{"compound": "β-copper monoiodide", "space_group": "P6_3mc", "method": "DFT (LDA)", "ΔHf [eV/atom]": -0.38, "lab value": "CuI (marshite, F-43m): formation enthalpy = -67.8 kJ/mol (298 K)"}
{"compound": "InGaAsSb", "space_group": "Pmm2", "method": "DFT-PBE", "ΔHf [eV/atom]": -0.18}
{"compound": "Pb2WO5", "space_group": "C2/m", "method": "DFT-PBE", "remark": "doubtful: it includes the strain energy of another functional's geometry", "ΔHf [eV/atom]": -1.72}
{"compound": "C3Si2", "space_group": "R3m", "method": "DFT-PBE", "ΔHf [eV/atom]": 0.45}